Calculated properties

crystal  space group  theory  result
BaSr2RuO5  Immm  r²SCAN  mean Bader basin volume (Ba) 24.0 Å³; mean Bader basin volume (Sr) 16.6 Å³; mean Bader basin volume (Ru) 10.4 Å³; mean Bader basin volume (O) 13.9 Å³
Ti2PdSi2  P4/mbm  r²SCAN  mean Bader basin volume (Ti) 10.4 Å³; mean Bader basin volume (Pd) 20.0 Å³; mean Bader basin volume (Si) 16.4 Å³
Ti$_{2}$Rh$_{5}$Ir  Pbam  r²SCAN  mean Bader basin volume (Ti) 8.8 Å³; mean Bader basin volume (Rh) 15.4 Å³; mean Bader basin volume (Ir) 17.3 Å³
Mg$_{3}$PdGa$_{3}$Si$_{2}$  P$\bar{6}$2m  r²SCAN  mean Bader basin volume (Mg) 6.2 Å³; mean Bader basin volume (Pd) 24.2 Å³; mean Bader basin volume (Ga) 17.9 Å³; mean Bader basin volume (Si) 28.5 Å³
reidite (zirconium silicate)  -  r²SCAN  mean Bader basin volume (Zr) 9.6 Å³; mean Bader basin volume (Si) 2.8 Å³; mean Bader basin volume (O) 11.7 Å³
La$_{2}$CuIn$_{2}$  C2/m  r²SCAN  mean Bader basin volume (La) 26.2 Å³; mean Bader basin volume (Cu) 21.6 Å³; mean Bader basin volume (In) 32.1 Å³
Be$_{4}$H$_{7}$Br  Pmn2$_{1}$  r²SCAN  mean Bader basin volume (Be) 2.1 Å³; mean Bader basin volume (H) 11.4 Å³; mean Bader basin volume (Br) 34.1 Å³
Si$_{2}$Se  Cmcm  r2SCAN+rVV10  mean Bader basin volume (Si) 17.1 Å³; mean Bader basin volume (Se) 34.3 Å³
YTi$_{2}$Ge$_{2}$  I4/mmm  r²SCAN  mean Bader basin volume (Y) 16.3 Å³; mean Bader basin volume (Ti) 13.5 Å³; mean Bader basin volume (Ge) 26.6 Å³
MgCdP$_{2}$O$_{7}$  C2  r²SCAN  mean Bader basin volume (Mg) 4.8 Å³; mean Bader basin volume (Cd) 14.5 Å³; mean Bader basin volume (P) 2.7 Å³; mean Bader basin volume (O) 14.4 Å³
MgOsF6  R-3  r²SCAN  mean Bader basin volume (Mg) 4.5 Å³; mean Bader basin volume (Os) 11.8 Å³; mean Bader basin volume (F) 14.3 Å³
Ce2AuP2O  P-1  r²SCAN  mean Bader basin volume (Ce) 19.4 Å³; mean Bader basin volume (Au) 24.1 Å³; mean Bader basin volume (P) 23.3 Å³; mean Bader basin volume (O) 13.4 Å³
Ca$_{2}$MgZn$_{4}$Si$_{3}$  P$\bar{4}$m2  r²SCAN  mean Bader basin volume (Ca) 14.0 Å³; mean Bader basin volume (Mg) 6.6 Å³; mean Bader basin volume (Zn) 19.1 Å³; mean Bader basin volume (Si) 24.4 Å³
CuZnP$_{4}$O$_{12}$  C2/c  r2SCAN+U  mean Bader basin volume (Cu) 8.8 Å³; mean Bader basin volume (Zn) 8.8 Å³; mean Bader basin volume (P) 2.8 Å³; mean Bader basin volume (O) 15.1 Å³
SeI$_{2}$Cl  P1  r2SCAN+rVV10  mean Bader basin volume (Se) 26.9 Å³; mean Bader basin volume (I) 44.9 Å³; mean Bader basin volume (Cl) 31.3 Å³
LaPdCd  P$\bar{6}$2m  r²SCAN  mean Bader basin volume (La) 23.1 Å³; mean Bader basin volume (Pd) 25.2 Å³; mean Bader basin volume (Cd) 23.4 Å³